DFT results

CrSi15C8N32 (P1)
functional: r2SCAN
density: 2.31 g/cm³
ΔE vs. competing phases: 109 meV per atom
cohesive energy: 5.86 eV atom⁻¹